r2SCAN meta-GGA gives an In atom (bonded to 5 O; 3.22 Å from the defect) at an O vacancy (charge +2; the missing O was bonded to 4 In; nearest metals In at 2.3 Å, In at 2.5 Å, In at 2.6 Å, In at 2.9 Å and In at 3.2 Å) in amorphous In-Ga-Zn-O (In:Ga:Zn = 3:2:1) (remark: such values missed their lab check, which had only other elements; a learned potential made the glass) a quadrupole coupling constant C_Q of ¹¹⁵In of 115 MHz and a quadrupolar asymmetry of 0.74.
LAK on r2SCAN geometries predicts that an In atom (bonded to 6 O; 3.24 Å from the defect) at interstitial H (charge -1; as H on metal; nearest metals In at 1.9 Å, In at 1.9 Å, In at 3.2 Å, In at 3.2 Å and In at 3.5 Å) in amorphous In-Zn oxide (In:Zn = 5:1) (remark: such values missed their lab check, which had only other elements; a learned potential made the glass; usually not the lowest form at this charge; includes a lasting rearrangement of the glass) has a quadrupole coupling constant C_Q of ¹¹⁵In of 165 MHz.
LAK on r2SCAN geometries gives an In atom (bonded to 7 O; to 6 O without the defect; 3.81 Å from the defect) at an O vacancy holding two H (charge 0; as two H on metals; the missing O was bonded to 1 Ga and 3 Zn; nearest metals Zn at 1.9 Å, Zn at 2.0 Å, Zn at 2.5 Å, Ga at 3.2 Å and Zn at 3.3 Å) in amorphous In-Ga-Zn-O (In:Ga:Zn = 2:1:3) (remark: such values missed their lab check, which had only other elements; a learned potential made the glass) a quadrupole coupling constant C_Q of ¹¹⁵In of -211 MHz.
r2SCAN meta-GGA gives an In atom (bonded to 5 O and 1 H; to 5 O without the defect; 1.93 Å from the defect) at an O vacancy holding one H (charge +1; as H on metal; the missing O was bonded to 1 In and 2 Ga; nearest metals Ga at 1.8 Å, In at 1.9 Å, Ga at 2.8 Å, Ga at 3.3 Å and Ga at 3.4 Å) in amorphous In-Ga-Zn-O (In:Ga:Zn = 2:3:1) (remark: such values missed their lab check, which had only other elements; a learned potential made the glass) a quadrupole coupling constant C_Q of ¹¹⁵In of 141 MHz and a quadrupolar asymmetry of 0.45.
LAK on r2SCAN geometries predicts that an In atom (bonded to 6 O at 2.12 to 2.39 Å) in amorphous indium-gallium oxide (3:1 In:Ga) (quenched sample no. 5, free of defects) (remark: such values missed their lab check, which had only other elements; a learned potential made the glass; the sign means little, as η is near 1) has a quadrupole coupling constant C_Q of ¹¹⁵In of 197 MHz.
LAK on r2SCAN geometries predicts that an In atom (bonded to 5 O at 2.08 to 2.26 Å) in amorphous indium-zinc oxide (1:1 In:Zn) (quenched sample no. 6, free of defects) (remark: such values missed their lab check, which had only other elements; a learned potential made the glass; the sign means little, as η is near 1) has a quadrupole coupling constant C_Q of ¹¹⁵In of -140 MHz.
LAK on r2SCAN geometries predicts that an In atom (bonded to 5 O at 2.08 to 2.15 Å) in amorphous indium-zinc oxide (2:1 In:Zn) (quenched sample no. 7, free of defects) (remark: such values missed their lab check, which had only other elements; a learned potential made the glass) has a quadrupole coupling constant C_Q of ¹¹⁵In of 204 MHz.
HSE06 on r2SCAN geometries predicts that an In atom (bonded to 6 O; 3.30 Å from the defect) at interstitial H (charge -1; as a hydroxyl; nearest metals Ga at 2.5 Å, In at 2.5 Å, In at 2.9 Å, In at 2.9 Å and Ga at 2.9 Å) in amorphous indium-gallium oxide (2:1 In:Ga) (remark: such values missed their lab check, which had only other elements; a learned potential made the glass; metals trap two of the electrons, and in HSE06 such forms are almost never as stable as charge +1; includes a lasting rearrangement of the glass) has a quadrupole coupling constant C_Q of ¹¹⁵In of -349 MHz.
HSE06 on r2SCAN geometries gives an In atom (bonded to 5 O; 3.25 Å from the defect) at interstitial H (charge -1; as a hydroxyl; nearest metals In at 2.6 Å, In at 2.7 Å, In at 2.7 Å, In at 2.8 Å and In at 2.9 Å) in amorphous In₂O₃ (a-In₂O₃) (remark: such values missed their lab check, which had only other elements; a learned potential made the glass; it may ionize in a larger cell; metals trap two of the electrons, and in HSE06 such forms are almost never as stable as charge +1; includes a lasting rearrangement of the glass) a quadrupole coupling constant C_Q of ¹¹⁵In of 193 MHz.
r2SCAN meta-GGA gives an In atom (bonded to 6 O; 2.80 Å from the defect) at interstitial H (charge +1; as a hydroxyl; nearest metals Ga at 2.4 Å, Ga at 2.5 Å, In at 2.5 Å, Ga at 2.6 Å and In at 2.8 Å) in amorphous indium-gallium oxide (1:2 In:Ga) (remark: such values missed their lab check, which had only other elements; a learned potential made the glass) a quadrupole coupling constant C_Q of ¹¹⁵In of 235 MHz and a quadrupolar asymmetry of 0.45.
r2SCAN meta-GGA gives an In atom (bonded to 6 O; 2.97 Å from the defect) (the higher in coupling of 2 such) at interstitial H (charge -1; as a hydroxyl; nearest metals Zn at 2.4 Å, In at 2.5 Å, Zn at 2.7 Å, In at 2.8 Å and In at 3.0 Å) in amorphous In-Ga-Zn-O (In:Ga:Zn = 4:1:1) (remark: such values missed their lab check, which had only other elements; a learned potential made the glass; it may ionize in a larger cell; metals trap two of the electrons, and in HSE06 such forms are almost never as stable as charge +1) a quadrupole coupling constant C_Q of ¹¹⁵In of 189 MHz and a quadrupolar asymmetry of 0.78.
r2SCAN with semicore states gives an In atom (bonded to 6 O at 2.09 to 2.26 Å) in amorphous In-Ga-Zn-O (In:Ga:Zn = 5:1:6) (quenched sample no. 7, free of defects) (remark: such values missed their lab check, which had only other elements; a learned potential made the glass) a quadrupole coupling constant C_Q of ¹¹⁵In of 132 MHz.
r2SCAN meta-GGA predicts that an In atom (bonded to 6 O; to 5 O without the defect; 3.83 Å from the defect) at an O vacancy holding two H (charge 0; as two H on metals; the missing O was bonded to 2 In and 2 Ga; nearest metals Ga at 2.2 Å, Ga at 2.2 Å, In at 2.3 Å, In at 2.8 Å and In at 3.4 Å) in amorphous In-Ga oxide (In:Ga = 1:1) (remark: such values missed their lab check, which had only other elements; a learned potential made the glass) has a quadrupole coupling constant C_Q of ¹¹⁵In of -390 MHz and a quadrupolar asymmetry of 0.50.
r2SCAN meta-GGA predicts that an In atom (bonded to 5 O; to 6 O without the defect; 3.57 Å from the defect) at interstitial H (charge -1; as H on metal; nearest metals Zn at 1.6 Å, Zn at 1.7 Å, Zn at 3.2 Å, Zn at 3.2 Å and Zn at 3.2 Å) in amorphous In-Zn oxide (In:Zn = 1:2) (remark: such values missed their lab check, which had only other elements; a learned potential made the glass; usually not the lowest form at this charge; the sign means little, as η is near 1) has a quadrupole coupling constant C_Q of ¹¹⁵In of -216 MHz and a quadrupolar asymmetry of 0.94.
LAK on r2SCAN geometries predicts that an In atom (bonded to 4 O and 1 H; to 5 O without the defect; 1.35 Å from the defect) at an O vacancy with one H 2.1 Å away (charge -1; as H on metal; the missing O was bonded to 2 In, 1 Ga and 1 Zn; the metals nearest to the vacant site are In at 1.3 Å, In at 2.1 Å, Ga at 2.3 Å, Zn at 2.7 Å and Ga at 3.4 Å) in amorphous InGaZnO₄ quenched at 3 K/ps (remark: such values missed their lab check, which had only other elements; a learned potential made the glass; metals trap two of the electrons, and in HSE06 such forms are almost never as stable as charge +1) has a quadrupole coupling constant C_Q of ¹¹⁵In of 266 MHz.
LAK on r2SCAN geometries gives an In atom (bonded to 6 O; 3.49 Å from the defect) at an O vacancy (charge 0; the missing O was bonded to 1 In, 1 Ga and 1 Zn; nearest metals Ga at 1.4 Å, Zn at 1.6 Å, In at 2.1 Å, Zn at 3.3 Å and Zn at 3.4 Å) in amorphous In-Ga-Zn-O (In:Ga:Zn = 5:1:3) (remark: such values missed their lab check, which had only other elements; a learned potential made the glass) a quadrupole coupling constant C_Q of ¹¹⁵In of 120 MHz.